r2SCAN on HSE06 geometries predicts that a vacancy–oxygen defect pair (V<sub>Si</sub>–O<sub>i</sub>) in diamond cubic elemental silicon (charge -1, spin 1/2, about C2v symmetry, nucleus: Si with 3 Si at 2.33 to 2.38 Å, with the most spin, mean of 2 alike) has a site spin magnetisation (Voronoi-cell integration) of 0.266 electrons.
PBEsol on HSE06 geometries predicts that an yttrium-for-silicon substitution (Y<sub>Si</sub>) in beta-trisilicon tetranitride (charge -2, spin 1/2, about Cs symmetry, nucleus: Si with 4 N at 1.65 to 1.81 Å, 2.9 Å from the atom with the most spin, mean of 2 alike) (remark: this charge is never the stable one) has a site spin magnetisation (Voronoi-cell integration) of 0.144 electrons.
r2SCAN on HSE06 geometries predicts that a vacancy–hydrogen defect pair (V<sub>Si</sub>–H<sub>i</sub>) in beta-carborundum (3C polytype, charge -1, spin 1, about C3v symmetry, nucleus: C with 4 Si at 1.88 to 1.91 Å, 2.97 Å from the atom with the most spin, mean of 6 alike) has a site spin magnetisation (Voronoi-cell integration) of 0.033 electrons.
r2SCAN on HSE06 geometries gives a carbon–vacancy defect pair (C<sub>O</sub>–V<sub>O</sub>) in m-zirconium(IV) oxide (charge -1, spin 1/2, on the O site with 4 Zr at a mean 2.21 Å and the O site with 3 Zr at a mean 2.09 Å, about C1 symmetry, nucleus: Zr with 6 O at 2.10 to 2.30 Å and 1 C at 2.19 Å, 6.19 Å from the atom with the most spin) a site spin magnetisation (Voronoi-cell integration) of 0.016 electrons.
HSE06 predicts that a titanium interstitial (Ti<sub>i</sub>) in monoclinic hafnium(IV) oxide (charge -1, spin 1/2, about C1 symmetry, nucleus: Hf with 7 O at 2.10 to 2.30 Å and 1 Ti at 2.51 Å, 2.51 Å from the atom with the most spin) has a site spin magnetisation (Voronoi-cell integration) of 0.070 electrons, a p-orbital spin population in the atom's PAW sphere of 0.001 electrons and an atomic d spin population ρ<sub>d</sub> (PAW sphere) of 0.068 electrons.
r2SCAN on HSE06 geometries gives Si on Hf's site in HfSiO4 (I41/amd) (charge -1, spin 1/2, about C1 symmetry, nucleus: Hf with 8 O at 2.07 to 2.27 Å, 6.85 Å from the atom with the most spin) a site spin magnetisation (Voronoi-cell integration) of 0.001 electrons.
DD-PBE0 on HSE06 geometries gives As on Si's site next to C on O's site in alpha-quartz SiO2 (P3221) (charge 0, spin 1/2, about C1 symmetry, nucleus: Si with 3 O at 1.60 to 1.63 Å and 1 C at 1.85 Å, 1.85 Å from the atom with the most spin) a site spin magnetisation (Voronoi-cell integration) of 0.023 electrons.